Task: estimate the PBEsol on r2SCAN+rVV10 geometries result for a free-standing ZrO2 slab (parent phase: polar orthorhombic Pca21, orientation: (010), cation layers: 6) (polar axis c, with 1 × (O replaced by NH) on each face per 27 Å² cell) (remark: not checked against measurements; the bare film is only metastable).
Answer: surface functionalization energy per O replaced by NH (from the bare film, reactant NH3, byproduct H2O, negative if downhill) 1.316 eV

Q: What does HSE06 on r2SCAN+rVV10 geometries give for a free-standing Hf0.5Zr0.5O2 slab (parent phase: polar orthorhombic Pca21, orientation: (101), cation layers: 6) (polar axis c, Hf and Zr in alternate planes, 1×2 cell, with 1 × (O²⁻ added on the positive face and O²⁻ taken off on the negative face) per 74 Å² cell) (remark: not checked against measurements; the bare film is only metastable)?
A: The (E − E_bare)/N for N charge pairs placed on the film's surfaces is -0.426 eV and the ionisation energy change ΔIE from the bare film (bulk band-edge reference, two-face average) is -0.26 eV.

Task: estimate the r2SCAN+rVV10 result for a free-standing HfO2 slab (parent phase: polar orthorhombic Pca21, orientation: (101), cation layers: 8) (polar axis c, with 1 × (O replaced by N on the positive face and H⁺ added on the negative face) per 36 Å² cell) (remark: not checked against measurements; the bare film is only metastable).
Answer: energy change ΔE on adding charges to the faces of the bare film by uptake of NH3 and loss of H2O (per pair, negative when favoured) -0.063 eV